formula; symmetry; case; functional; remark; surface energy [J/m2]
tetragonal CdSTe₂Zn₂ (100) surface; I-4m2; 6.3 Å slab; rMS-RPBEl; doubtful: it includes the strain energy of another functional's geometry; 0.18
Fe2CoPd3; P4/mmm; (110) surface, 5.6 Å film; EAM (force field); -; 1.73
m-hafnium(IV) oxide (100) surface; -; 15.1 Å slab; DFT-PBEsol; -; 1.79
orthorhombic CsCaBr₃ (cesium calcium tribromide); Cmcm; (100) surface plane, 6.4 Å slab; vdW-DF3-opt1; doubtful: it includes the strain energy of another functional's geometry; 0.39
orthorhombic N₂TaW (110) surface; Cmc2₁; 4.1 Å slab; PET-OMAD-S (machine-learned potential); -; 2.54
rhombohedral BiMg₅ (10-10) surface; R32; 4.8 Å slab; DFT-PBEsol; -; 0.64
rhombohedral F₆MnNi (11-20) surface; R-3; 7.4 Å slab; LDA+U; doubtful: it includes the strain energy of another functional's geometry; 1.34
Zr6PdSe2; P-62m; (10-10) surface, 12.9 Å film; DFT-PBEsol; -; 1.39
tetragonal Ru₃Si₂Ta (110) surface; P4/mmm; 8.2 Å slab; DFT-r2SCAN; -; 2.24
monoclinic Br₂Cl₄Cs₂Hf (100) surface; C2/m; 6.4 Å slab; HISS+SOC; doubtful: it includes the strain energy of another functional's geometry; 0.09
cubic F₆NaRe (001) surface; Fm-3m; 8.4 Å slab; DFT-r2SCAN; -; 0.09
orthorhombic Ca₃In₃Mg₂ (010) surface; Immm; 4.9 Å slab; DFT (LDA); doubtful: it includes the strain energy of another functional's geometry; 0.71
Sc2W2C3; C2/m; (001) surface, 5.2 Å film; DFT-PBEsol; -; 2.47
orthorhombic C₅Ta₂Ti₃ (010) surface; Immm; 6.5 Å slab; DFT-HSE06; doubtful: it includes the strain energy of another functional's geometry; 1.80
tetragonal Au₈Rh (110) surface; I4/mmm; 12.1 Å slab; PET-OMat-S (machine-learned potential); -; 0.88
hexagonal BiCu₃Sn₂ (10-10) surface; P6₃/mmc; 7.3 Å slab; r2SCAN+SOC; doubtful: it includes the strain energy of another functional's geometry; 0.59